First-principles data

Nb<sub>6</sub>VZn (I4/mmm, tetragonal) / DFT (r2SCAN) / density of states within about 0.2 eV of the Fermi level 1.177 states/eV per atom